DFT results

| crystal | space group | system | method | V/N [Å³ per atom] |
|---|---|---|---|---|
| TaRuCo2 | P4/mmm | +2.4% uniaxial strain along [100] | DFT (PBEsol) | 13 |
| Zr3TaMo8 | R3m, No. 160 | - | r2SCAN meta-GGA | 18 |
| ordered Mg1.75Cd0.25Si | P-43m, No. 215 | - | PET-OMat-S (machine-learned potential) | 22 |
| Rb2SrCaAsP | Pm, No. 6 | uniaxial [100] strain of +3% | DFT (PBEsol) | 36 |